Calculated properties

the gas-phase protolysis Rh(acac)(cod) + HI → Rh(cod)I + Hacac (Hacac: acetylacetone (enol), acac: acetylacetonate, cod: 1,5-cyclooctadiene) was studied in ωB97X-D3(BJ), where its Rh–O bond distance (reacting bond, first reactant) equals 2.05 Å, its Mayer bond order of the first reactant's reacting rhodium–oxygen bond equals 0.70, its q(Rh) (Hirshfeld, reactant 1) equals 0.34 e, its length of the reacting H–I bond in the second reactant equals 1.61 Å and its MBO(H–I) for the reacting bond in the second reactant equals 0.99.
Within ωB97X-D3(BJ), the gas-phase formation of Rh(CH2CHCH2)2(OOH) and CH3CHCH2 from Rh(CH2CHCH2)3 and H2O2 by protonolysis is found to have a Rh-O bond length in the first product (bond formed by the reaction) of 2.04 Å, a Mayer bond order between the newly bonded Rh and O atoms in the first product of 0.84, a Hirshfeld charge q(Rh) in the first product of 0.42 e, a new H–C bond length in the second product of 1.10 Å and a Mayer bond order of the new H-C bond in the second product of 0.96.
gaseous Rh(thd)(CO)2 (thd: 2,2,6,6-tetramethyl-3,5-heptanedionato) was studied in PBE0-D3(BJ), where its Rh-O bond length (central atom to ligand) equals 2.017 Å, its Rh-C bond length (central atom to ligand) equals 1.838 Å, its intrinsic atomic orbital charge on the central Rh equals 0.52 e and its net Bader charge on the Rh center equals 0.75 e.
the gas-phase silylation Rh(hfac)(CO)2 + Si2H6 → Rh(SiH3)(CO)2 + SiH3OC(CF3)(CHC(CF3)(O)) (hfac: hexafluoroacetylacetonate) was studied in ωB97X-D3(BJ), where its Rh–O bond distance (reacting bond, first reactant) equals 2.05 Å, its Mayer bond order of the first reactant's reacting rhodium–oxygen bond equals 0.74, its q(Rh) (Hirshfeld, reactant 1) equals 0.25 e, its interatomic distance of the second reactant's Si–Si bond involved in the reaction equals 2.33 Å, its bond order (Mayer) of the second reactant's Si-Si bond involved in the reaction equals 0.95 and its q(Si) (Hirshfeld, reacting atom of reactant 2) equals 0.2 e.
the reactant complex of the gas-phase ligand exchange Rh(acac)3 + AlH3 → RhH(acac)2 + AlH2(acac) (singlet; acac: acetylacetonate) was studied in ωB97X-D3(BJ), where its Rh–O separation for the bond that undergoes scission in the reaction equals 2.01 Å, its Mayer bond order of the reaction's scissile Rh–O bond equals 0.84, its Al–H separation for the bond that undergoes scission in the reaction equals 1.59 Å, its Mayer bond order of the reaction's scissile Al–H bond equals 0.95, its Rh–H distance (bond formed in the reaction) equals 3.52 Å and its Rh-H Mayer bond order (bond formed by the reaction) equals 0.00.
the gas-phase protolysis RhCp(CO)2 + CH3OH → Rh(CH3O)(CO)2 + CpH was studied in ωB97X-D3(BJ), where its Rh-O bond length in the first product (bond formed by the reaction) equals 1.88 Å, its Mayer bond order between the newly bonded Rh and O atoms in the first product equals 0.69, its Hirshfeld charge q(Rh) in the first product equals 0.31 e, its new H–C bond length in the second product equals 1.11 Å and its Mayer bond order of the new H-C bond in the second product equals 0.92.
the transition state of the gas-phase silylation Rh(C2H4)2(acac) + SiH4 → Rh(C2H4)2(SiH3) + Hacac (singlet path, step 2 of 2; Hacac: acetylacetone (enol), acac: acetylacetonate) was studied in ωB97X-D3(BJ), where its Rh–O separation for the bond that undergoes scission in the reaction equals 2.04 Å, its Mayer bond order of the reaction's scissile Rh–O bond equals 0.41, its H–Si separation for the bond that undergoes scission in the reaction equals 2.06 Å, its Mayer bond order of the reaction's scissile H–Si bond equals 0.13, its Rh–Si distance (bond formed in the reaction) equals 2.27 Å and its Rh-Si Mayer bond order (bond formed by the reaction) equals 1.03.
Within ωB97X-D3(BJ), the gas-phase formation of Rh(HCOO)Cl2 and HCl from RhCl3 and HCOOH by protonolysis is found to have a Rh-O bond length in the first product (bond formed by the reaction) of 2.07 Å, a Mayer bond order between the newly bonded Rh and O atoms in the first product of 1.01, a Hirshfeld charge q(Rh) in the first product of 0.55 e, a new H–Cl bond length in the second product of 1.28 Å and a Mayer bond order of the new H-Cl bond in the second product of 0.99.
Within ωB97X-D3(BJ), the gas-phase protolysis Rh(cod)Cp + HCOOH → Rh(HCOO)(cod) + CpH (cod: 1,5-cyclooctadiene) is found to have a Rh-O bond length in the first product (bond formed by the reaction) of 2.14 Å, a Mayer bond order between the newly bonded Rh and O atoms in the first product of 0.78, a Hirshfeld charge q(Rh) in the first product of 0.37 e, a new H–C bond length in the second product of 1.11 Å and a Mayer bond order of the new H-C bond in the second product of 0.92.
the gas-phase protolysis Rh(C2H4)2(acac) + CH3OH → Rh(C2H4)2(CH3O) + Hacac (Hacac: acetylacetone (enol), acac: acetylacetonate) was studied in ωB97X-D3(BJ), where its Rh-O bond length in the first product (bond formed by the reaction) equals 1.95 Å, its Mayer bond order between the newly bonded Rh and O atoms in the first product equals 0.64, its Hirshfeld charge q(Rh) in the first product equals 0.36 e, its new H–O bond length in the second product equals 1.01 Å and its Mayer bond order of the new H-O bond in the second product equals 0.86.
gaseous Rh(acac)(cod) (acac: acetylacetonato, cod: 1,5-cyclooctadiene) was studied in PBE0-D3(BJ), where its Rh-O bond length (central atom to ligand) equals 2.040 Å, its smallest Rh-C interatomic distance, central atom to ligand equals 2.087 Å, its longest Rh–C distance from central atom to ligand equals 2.103 Å, its intrinsic atomic orbital charge on the central Rh equals 0.67 e and its net Bader charge on the Rh center equals 0.69 e.
gaseous Rh(dmae)2 (name: bis(2-dimethylaminoethoxo)rhodium) was studied in ωB97X-D3(BJ), where its distance between the central Rh atom and a coordinating O atom equals 1.951 Å, its distance between the central Rh atom and a coordinating N atom equals 2.092 Å, its bond angle ∠(N–Rh–N) equals 179 deg, its smallest N–Rh–O valence angle equals 85 deg, its widest N–Rh–O angle equals 95 deg and its bond angle ∠(O–Rh–O) equals 177 deg.
Within ωB97X-D3(BJ), the gas-phase silylation Rh(acac)(cod) + Si2H6 → Rh(SiH3)(cod) + SiH3OC(CH3)(CHC(CH3)(O)) (acac: acetylacetonate, cod: 1,5-cyclooctadiene) is found to have a Rh–O bond distance (reacting bond, first reactant) of 2.05 Å, a Mayer bond order of the first reactant's reacting rhodium–oxygen bond of 0.70, a q(Rh) (Hirshfeld, reactant 1) of 0.34 e, an interatomic distance of the second reactant's Si–Si bond involved in the reaction of 2.33 Å, a bond order (Mayer) of the second reactant's Si-Si bond involved in the reaction of 0.95 and a q(Si) (Hirshfeld, reacting atom of reactant 2) of 0.2 e.
the gas-phase protolysis Rh(C2H4)2(acac) + HCl → Rh(C2H4)2Cl + Hacac (Hacac: acetylacetone (enol), acac: acetylacetonate) was studied in ωB97X-D3(BJ), where its Rh–O bond distance (reacting bond, first reactant) equals 2.05 Å, its Mayer bond order of the first reactant's reacting rhodium–oxygen bond equals 0.72, its q(Rh) (Hirshfeld, reactant 1) equals 0.36 e, its length of the reacting H–Cl bond in the second reactant equals 1.28 Å and its MBO(H–Cl) for the reacting bond in the second reactant equals 0.99.
the product complex of the gas-phase silylation Rh(acac)3 + SiH4 → Rh(SiH3)(acac)2 + Hacac (singlet; Hacac: acetylacetone (enol), acac: acetylacetonate) was studied in ωB97X-D3(BJ), where its Rh–O separation for the bond that undergoes scission in the reaction equals 4.98 Å, its Mayer bond order of the reaction's scissile Rh–O bond equals 0.00, its H–Si separation for the bond that undergoes scission in the reaction equals 4.06 Å, its Mayer bond order of the reaction's scissile H–Si bond equals 0.00, its Rh–Si distance (bond formed in the reaction) equals 2.25 Å and its Rh-Si Mayer bond order (bond formed by the reaction) equals 1.12.
gaseous Rh(thd)3 (thd: 2,2,6,6-tetramethyl-3,5-heptanedionato) was studied in PBE0-D3(BJ), where its Rh-O bond length (central atom to ligand) equals 1.983 Å, its intrinsic atomic orbital charge on the central Rh equals 1.23 e and its net Bader charge on the Rh center equals 1.53 e.
Within ωB97X-D3(BJ), gaseous Rh(OMe)3 (name: trimethoxorhodium) is found to have a distance between the central Rh atom and a coordinating O atom of 1.831 Å and a bond angle ∠(O–Rh–O) of 118 deg.
the product complex of the gas-phase ligand exchange Rh(acac)(cod) + SiH2Cl2 → Rh(cod)Cl + SiH2ClOC(CH3)(CHC(CH3)(O)) (singlet; acac: acetylacetonate, cod: 1,5-cyclooctadiene) was studied in ωB97X-D3(BJ), where its Rh–O separation for the bond that undergoes scission in the reaction equals 3.32 Å, its Mayer bond order of the reaction's scissile Rh–O bond equals 0.00, its Si–Cl separation for the bond that undergoes scission in the reaction equals 3.33 Å, its Mayer bond order of the reaction's scissile Si–Cl bond equals 0.07, its Rh–Cl distance (bond formed in the reaction) equals 2.36 Å and its Rh-Cl Mayer bond order (bond formed by the reaction) equals 0.68.
Within ωB97X-D3(BJ), an intermediate of the gas-phase silylation Rh(acac)(cod) + SiH4 → Rh(SiH3)(cod) + Hacac (singlet, whose only reacting bonds are the old Rh-O and the new Rh-Si; Hacac: acetylacetone (enol), acac: acetylacetonate, cod: 1,5-cyclooctadiene) is found to have a Rh–O separation for the bond that undergoes scission in the reaction of 2.05 Å, a Mayer bond order of the reaction's scissile Rh–O bond of 0.69, a H–Si separation for the bond that undergoes scission in the reaction of 2.18 Å, a Mayer bond order of the reaction's scissile H–Si bond of 0.19, a Rh–Si distance (bond formed in the reaction) of 2.31 Å and a Rh-Si Mayer bond order (bond formed by the reaction) of 0.92.
Within ωB97X-D3(BJ), the gas-phase silylation Rh(acac)(cod) + SiH4 → Rh(SiH3)(cod) + Hacac (Hacac: acetylacetone (enol), acac: acetylacetonate, cod: 1,5-cyclooctadiene) is found to have a Rh–O bond distance (reacting bond, first reactant) of 2.05 Å, a Mayer bond order of the first reactant's reacting rhodium–oxygen bond of 0.70, a q(Rh) (Hirshfeld, reactant 1) of 0.34 e, a length of the reacting H–Si bond in the second reactant of 1.48 Å and a MBO(H–Si) for the reacting bond in the second reactant of 0.96.
the formation of RhOCl(CO) and N2 from RhCl(CO) and N2O by gas-phase O-atom transfer was studied in ωB97X-D3(BJ), where its Rh-O bond length in the first product (bond formed by the reaction) equals 1.72 Å, its Mayer bond order between the newly bonded Rh and O atoms in the first product equals 1.59 and its Hirshfeld charge q(Rh) in the first product equals 0.45 e.
the gas-phase ligand exchange Rh(C2H4)2(acac) + AlH3 → RhH(C2H4)2 + AlH2(acac) (acac: acetylacetonate) was studied in ωB97X-D3(BJ), where its Rh–O bond distance (reacting bond, first reactant) equals 2.05 Å, its Mayer bond order of the first reactant's reacting rhodium–oxygen bond equals 0.72, its q(Rh) (Hirshfeld, reactant 1) equals 0.36 e, its length of the reacting Al–H bond in the second reactant equals 1.59 Å, its MBO(Al–H) for the reacting bond in the second reactant equals 0.95 and its q(Al) (Hirshfeld, second reactant) equals 0.49 e.
Within ωB97X-D3(BJ), the product complex of the gas-phase ligand exchange Rh(hfac)(CO)2 + AlH3 → RhH(CO)2 + AlH2(hfac) (singlet; hfac: hexafluoroacetylacetonate) is found to have a Rh–O separation for the bond that undergoes scission in the reaction of 3.34 Å, a Mayer bond order of the reaction's scissile Rh–O bond of 0.00, an Al–H separation for the bond that undergoes scission in the reaction of 1.94 Å, a Mayer bond order of the reaction's scissile Al–H bond of 0.31, a Rh–H distance (bond formed in the reaction) of 1.64 Å and a Rh-H Mayer bond order (bond formed by the reaction) of 0.61.
the gas-phase formation of Rh(CH2CHCH2)2(HCOO) and CH3CHCH2 from Rh(CH2CHCH2)3 and HCOOH by protonolysis was studied in ωB97X-D3(BJ), where its Rh-O bond length in the first product (bond formed by the reaction) equals 2.21 Å, its Mayer bond order between the newly bonded Rh and O atoms in the first product equals 0.77, its Hirshfeld charge q(Rh) in the first product equals 0.44 e, its new H–C bond length in the second product equals 1.10 Å and its Mayer bond order of the new H-C bond in the second product equals 0.96.
the gas-phase ligand exchange Rh(hfac)(CO)2 + AlH3 → RhH(CO)2 + AlH2(hfac) (hfac: hexafluoroacetylacetonate) was studied in ωB97X-D3(BJ), where its Rh–O bond distance (reacting bond, first reactant) equals 2.05 Å, its Mayer bond order of the first reactant's reacting rhodium–oxygen bond equals 0.74, its q(Rh) (Hirshfeld, reactant 1) equals 0.25 e, its length of the reacting Al–H bond in the second reactant equals 1.59 Å, its MBO(Al–H) for the reacting bond in the second reactant equals 0.95 and its q(Al) (Hirshfeld, second reactant) equals 0.49 e.
Within ωB97X-D3(BJ), gaseous Rh(OMe)2 (name: dimethoxorhodium) is found to have a distance between the central Rh atom and a coordinating O atom of 1.931 Å and a bond angle ∠(O–Rh–O) of 180 deg.
Within ωB97X-D3(BJ), the transition state of the gas-phase ligand exchange Rh(acac)(cod) + AlH3 → RhH(cod) + AlH2(acac) (singlet path, step 2 of 2; acac: acetylacetonate, cod: 1,5-cyclooctadiene) is found to have a Rh–O separation for the bond that undergoes scission in the reaction of 2.10 Å, a Mayer bond order of the reaction's scissile Rh–O bond of 0.11, an Al–H separation for the bond that undergoes scission in the reaction of 1.78 Å, a Mayer bond order of the reaction's scissile Al–H bond of 0.45, a Rh–H distance (bond formed in the reaction) of 1.67 Å and a Rh-H Mayer bond order (bond formed by the reaction) of 0.51.
gaseous RhOCl2 (name: dichlorooxorhodium) was studied in ωB97X-D3(BJ), where its R_Rh–O equals 1.620 Å, its distance between the central Rh atom and a coordinating Cl atom equals 2.182 Å, its bond angle ∠(Cl–Rh–Cl) equals 113 deg and its angle Cl-Rh-O equals 124 deg.